First-principles data

Within r2SCAN, La2InSbO7 (space group Imma, No. 74) (at a temperature of 600 K) is found to have a wavenumber below which modes carry 50% of the heat in a polycrystal with 100 nm grains of 69 cm-1 and a wavenumber below which modes carry 90% of the heat in a polycrystal with 100 nm grains of 261 cm-1.

BaSbF7 (space group P-1) (at 300 K) was studied in r2SCAN, where its wavenumber below which modes carry 50% of the heat in a polycrystal with 100 nm grains equals 42 cm-1 and its wavenumber below which modes carry 90% of the heat in a polycrystal with 100 nm grains equals 254 cm-1.

iron chromium vanadium oxide (FeCrV4O12) (space group C2, No. 5) (at a temperature of 300 K) was studied in r2SCAN+U, where its wavenumber below which modes carry 50% of the heat in a polycrystal with 100 nm grains equals 66 cm-1 and its wavenumber below which modes carry 90% of the heat in a polycrystal with 100 nm grains equals 183 cm-1.

Within r2SCAN+U, NiFe2(PO4)3 (space group R-3c, No. 167) (at a temperature of 300 K) is found to have a wavenumber below which modes carry 50% of the heat in a polycrystal with 100 nm grains of 72 cm-1 and a wavenumber below which modes carry 90% of the heat in a polycrystal with 100 nm grains of 190 cm-1.

intermetallic Ir5Sn7 (space group I4mm, No. 107) (at a temperature of 300 K) was studied in r2SCAN, where its wavenumber below which modes carry 50% of the heat in a polycrystal with 100 nm grains equals 50 cm-1 and its wavenumber below which modes carry 90% of the heat in a polycrystal with 100 nm grains equals 110 cm-1.

Within r2SCAN+rVV10, Ca4GeSe5 (space group I4) (at 300 K) is found to have a wavenumber below which modes carry 50% of the heat in a polycrystal with 100 nm grains of 90 cm-1 and a wavenumber below which modes carry 90% of the heat in a polycrystal with 100 nm grains of 184 cm-1.

Within r2SCAN, BOYS (Sr3Y(BO3)3) (space group R-3, No. 148) (at a temperature of 300 K) is found to have a wavenumber below which modes carry 50% of the heat in a polycrystal with 100 nm grains of 46 cm-1 and a wavenumber below which modes carry 90% of the heat in a polycrystal with 100 nm grains of 227 cm-1.

BaInP (space group Pnma) (at 600 K) was studied in r2SCAN+rVV10, where its wavenumber below which modes carry 50% of the heat in a polycrystal with 100 nm grains equals 45 cm-1 and its wavenumber below which modes carry 90% of the heat in a polycrystal with 100 nm grains equals 103 cm-1.

Within r2SCAN, Li3PS4 (space group Pmn21) (at 300 K) is found to have a wavenumber below which modes carry 50% of the heat in a polycrystal with 100 nm grains of 61 cm-1 and a wavenumber below which modes carry 90% of the heat in a polycrystal with 100 nm grains of 143 cm-1.

gallium telluride (Ga7Te10) (space group R32, No. 155) (at a temperature of 300 K) was studied in r2SCAN+rVV10, where its wavenumber below which modes carry 50% of the heat in a polycrystal with 100 nm grains equals 24 cm-1 and its wavenumber below which modes carry 90% of the heat in a polycrystal with 100 nm grains equals 69 cm-1.

barium magnesium bismuth fluoride (BaMgBiF) (space group P4/nmm, No. 129) (at a temperature of 600 K) was studied in r2SCAN+rVV10, where its wavenumber below which modes carry 50% of the heat in a polycrystal with 100 nm grains equals 50 cm-1 and its wavenumber below which modes carry 90% of the heat in a polycrystal with 100 nm grains equals 187 cm-1.

Within r2SCAN, magnesium zinc oxide (Mg2ZnO3) (space group Cc, No. 9) (at a temperature of 600 K) is found to have a wavenumber below which modes carry 50% of the heat in a polycrystal with 100 nm grains of 101 cm-1 and a wavenumber below which modes carry 90% of the heat in a polycrystal with 100 nm grains of 280 cm-1.

calcium vanadium oxide (CaV4O9) (space group P4/n, No. 85) (at a temperature of 600 K) was studied in r2SCAN+U, where its wavenumber below which modes carry 50% of the heat in a polycrystal with 100 nm grains equals 82 cm-1 and its wavenumber below which modes carry 90% of the heat in a polycrystal with 100 nm grains equals 436 cm-1.

Within r2SCAN, magnesium vanadium nitride (Mg2VN3) (space group Cmc2_1, No. 36) (at a temperature of 600 K) is found to have a wavenumber below which modes carry 50% of the heat in a polycrystal with 100 nm grains of 151 cm-1 and a wavenumber below which modes carry 90% of the heat in a polycrystal with 100 nm grains of 313 cm-1.

Within r2SCAN, CaMg2SbN (space group P4/mmm) (at 300 K) is found to have a wavenumber below which modes carry 50% of the heat in a polycrystal with 100 nm grains of 112 cm-1 and a wavenumber below which modes carry 90% of the heat in a polycrystal with 100 nm grains of 271 cm-1.

Within r2SCAN+rVV10, ZrCl4 (space group P2/c) (at 300 K) is found to have a wavenumber below which modes carry 50% of the heat in a polycrystal with 100 nm grains of 33 cm-1 and a wavenumber below which modes carry 90% of the heat in a polycrystal with 100 nm grains of 148 cm-1.

lithium cuprate (Li2CuO2) (space group Immm, No. 71) (at a temperature of 300 K) was studied in r2SCAN, where its wavenumber below which modes carry 50% of the heat in a polycrystal with 100 nm grains equals 148 cm-1 and its wavenumber below which modes carry 90% of the heat in a polycrystal with 100 nm grains equals 320 cm-1.

BSeF (space group P3m1) (at 300 K) was studied in r2SCAN+rVV10, where its wavenumber below which modes carry 50% of the heat in a polycrystal with 100 nm grains equals 92 cm-1 and its wavenumber below which modes carry 90% of the heat in a polycrystal with 100 nm grains equals 172 cm-1.

Within r2SCAN, potassium neodymium tungstate (KNdW2O8) (space group C2/m, No. 12) (at a temperature of 300 K) is found to have a wavenumber below which modes carry 50% of the heat in a polycrystal with 100 nm grains of 53 cm-1 and a wavenumber below which modes carry 90% of the heat in a polycrystal with 100 nm grains of 243 cm-1.

Within r2SCAN+U, double perovskite Sr2FeSbO6 (space group P2_1/c, No. 14) (at a temperature of 300 K) is found to have a wavenumber below which modes carry 50% of the heat in a polycrystal with 100 nm grains of 94 cm-1 and a wavenumber below which modes carry 90% of the heat in a polycrystal with 100 nm grains of 347 cm-1.

BaLaON (space group Pca21) (at 300 K) was studied in r2SCAN, where its wavenumber below which modes carry 50% of the heat in a polycrystal with 100 nm grains equals 63 cm-1 and its wavenumber below which modes carry 90% of the heat in a polycrystal with 100 nm grains equals 127 cm-1.

Within r2SCAN+rVV10, manganese tin selenide (MnSnSe4) (space group P2/m, No. 10) (at a temperature of 300 K) is found to have a wavenumber below which modes carry 50% of the heat in a polycrystal with 100 nm grains of 60 cm-1 and a wavenumber below which modes carry 90% of the heat in a polycrystal with 100 nm grains of 107 cm-1.

copper bismuth oxide (Bi2CuO4) (space group I4cm, No. 108) (at a temperature of 300 K) was studied in r2SCAN, where its wavenumber below which modes carry 50% of the heat in a polycrystal with 100 nm grains equals 47 cm-1 and its wavenumber below which modes carry 90% of the heat in a polycrystal with 100 nm grains equals 257 cm-1.

Within r2SCAN+U, BaMnP2O7 (space group P2_1/c, No. 14) (at a temperature of 600 K) is found to have a wavenumber below which modes carry 50% of the heat in a polycrystal with 100 nm grains of 45 cm-1 and a wavenumber below which modes carry 90% of the heat in a polycrystal with 100 nm grains of 225 cm-1.